Calculated properties

crystal, symmetry, case, theory, DOS within ~0.2 eV of EF [states/eV per atom]
Ta₂GaCl₆, #12, constrained to the V₂GaCl₆ lattice, rev-vdW-DF2, 0.081